Computed values

free-standing (001) slab of nonpolar orthorhombic (Pbcn) ZrO2 with 5 cation layers, orientation given in the axes of a 5.0 × 5.6 × 5.2 Å cell, both faces clean by r²SCAN+rVV10 (remark: not checked against measurements; the Pbcn crystal isn't quite a minimum; the k-mesh can miss a band edge) => electron affinity χ referenced to the bulk CBM on the side with the higher vacuum level 3.09 eV, electron affinity from the bulk CBM at the surface with the lower vacuum level 1.94 eV
α-alumina, Zn at the Al position (Zn_Al), charge +1, spin 1, about C3 symmetry, nucleus: Al with 6 O at 1.84 to 1.96 Å, 1.9 Å from the atom with the most spin, mean of 3 alike by DD-PBE0 on HSE06 geometries => net unpaired spin inside the atomic Voronoi polyhedron -0.004 electrons
the gas-phase dissociative electron attachment e⁻ + CF3CH2CH3 → CF3⁻ + C2H5, parent molecule: 1,1,1-trifluoropropane by r²SCAN-D4//ωB97X-D3(BJ) (remark: not checked against measurements) => thermochemical threshold E_th(0 K) 2.42 eV
methyl-functionalized amorphous SiO2 (model of SiOCH) with 2.8 Si-CH3/nm² and 1.4 OH/nm², reaction OH* + FC6H4NH2 → C6H5FN* + H2O, lateral cell area: 1.45 nm² by HSE06-D3(BJ)//r²SCAN+rVV10 (remark: r2SCAN+rVV10 missed its lab check on barriers; one patch of a glass that a learned potential made; the slab may have a lower form) => activation barrier relative to the adsorbed state 1.89 eV, energy of the transition state with respect to the separated reactants 0.84 eV
diamond cubic Si [Fd-3m], Cr on Si's site, charge -1, spin 3/2, about C3v symmetry, nucleus: Si with 3 Si at 2.32 to 2.36 Å and 1 Cr at 2.43 Å, 2.43 Å from the atom with the most spin, mean of 3 alike by PBEsol on HSE06 geometries => net unpaired spin inside the atomic Voronoi polyhedron -0.057 electrons
H atom transfer from adsorbed CH2CC to the Al-terminated RuAl(100) surface, leaving CHCC* by r²SCAN+rVV10//rev-vdW-DF2 (remark: not checked against measurements) => ΔE of reaction with adsorbates at infinite separation 0.53 eV
germanium [P63/mmc, #194], B_Ge at the (0001) I3 (T2) stacking fault, in the q = -1 charge state by PBEsol on rescaled r²SCAN geometries (VASP) (remark: not checked against measurements) => E_seg at the site nearest the fault plane, negative for binding -0.007 eV, segregation energy at the lowest-energy site near the fault (negative = bound) -0.057 eV
the aqueous cleavage of the Si-H bond of Si(SiH3)(NH2)(OH)-H (a cluster model of silicon with nitrogen) by HF2⁻, 3 further explicit waters, etchant at 1 mol/L, associative path by ωB97M-V/SMD//B3LYP-D4 (remark: this method missed its lab check; the change with temperature is unreliable; probably overstates the barrier, as another protonated group would leave first) => largest free energy barrier at 80 °C measured from the reactants or any preceding minimum 75.3 kJ mol⁻¹, log10 of the Eyring rate constant per bond (s⁻¹) at 80 °C and 1 M etchant 1.7
polycrystalline MnP-type NiSi interconnect line with 1 nm of nonconducting liner, trench twice as deep as wide, 295 K, diffuse walls, grain length three times the conductor's width by LAK + a Boltzmann-Landauer line model (remark: not checked against measurements; some of the line model's inputs missed their lab checks; the grain boundaries' resistance may not be converged; the grain boundaries' resistance may depend on the cell) => per-length wire resistance in a 12 nm wide trench 1160 Ω/μm
a regular C-C bond with added 2 H near the interface of SiO2 on the polar faces of 4H-SiC (model 4), 1.1 Å into the 4H-SiC from interface 1, the Si face, (0001), of 4H-SiC against SiO2 by HISS (remark: one site in one model; not checked against measurements) => total energy gain from adding 2 free H atoms, charge state -1 throughout 4.66 eV, total energy gain from adding 2 free H atoms, charge state -2 throughout 5.77 eV
amorphous In-Ga-Zn oxide (In:Ga:Zn = 4:2:3), O atom (bonded to 2 In and 1 Ga; 3.73 Å from the defect) at an O vacancy holding one H (charge -1; as H on metal; the missing O was bonded to 3 In; nearest metals In at 1.4 Å, In at 2.1 Å, In at 2.3 Å, Zn at 2.9 Å and Zn at 3.3 Å) by r2SCAN (remark: not checked against measurements; a learned potential made the glass; it may ionize in a larger cell; metals trap two of the electrons, and in HSE06 such forms are almost never as stable as charge +1; without the cell's charged background, about 0.2 eV higher per unit of positive charge; with the core hole its sign may differ) => initial-state O 1s binding energy relative to the average for oxygen in the defect-free film -0.36 eV, O 1s binding energy shift in the initial-state approximation, relative to the same atom without the defect -0.34 eV
N occupying the oxygen site in amorphous 2:1:3 In-Ga-Zn oxide, on O site, pre-defect bond distances 1.87 Å to Ga and 1.97/2.02/2.20 Å to Zn by DD-PBE0 (remark: a learned potential made the glass; not checked against measurements, and a related check on crystals missed; one site in one model) => energy change on filling the oxygen vacancy from ½N2 (charge 0 before and -1 after, Fermi level at the conduction band edge, negative if favourable) -0.06 eV, energy change on filling the oxygen vacancy from ½N2 (charge +2 before and -1 after, Fermi level at the conduction band edge, negative if favourable) 0.15 eV
gas-phase electron–N2O collision process yielding the N2⁺ fragment ion, a neutral O atom and 2 free electrons, parent molecule: nitrous oxide by ωB97M-V//ωB97X-D3(BJ) (remark: unsure, as CCSD(T) disagrees) => thermochemical threshold E_th(0 K) 17.58 eV
an adlayer of atomic C on Ni-terminated δ-Ni2Si(100) (axes b < a < c), 1.05 nm² cell by r²SCAN+rVV10//rev-vdW-DF2 (remark: not checked against measurements; the surface itself rearranges) => average formation energy per adsorbate with respect to CH4 and H2 gases, 3.8 adsorbates/nm² 2.80 eV, average formation energy per adsorbate with respect to CH4 and H2 gases, 5.7 adsorbates/nm² 2.86 eV
ordered Hf0.5Zr0.5O2 [Pc, #7], Ar diffusing interstitially, an ordered alloy, path: the lowest for long-range travel along one line, charge 0 by r2SCAN (remark: depends on the cell's size; a rival form or path lies close; it may have changed its form; not checked against measurements) => migration energy at +2% biaxial strain in the (001) plane 1.768 eV
bare amorphous HfO2, reaction MoO2Cl2 → MoO2Cl* + Cl*, 1.19 nm² cell, gas at 10 Pa by transition-state theory on optB88-vdW//r²SCAN+rVV10 (remark: r2SCAN+rVV10 missed its lab check on sticking probabilities; no saddle was found; one patch of a glass that a learned potential made; the path is probably at a poor site) => log10(r_fwd / s⁻¹) per site at 250 °C, reverse reaction neglected 4.2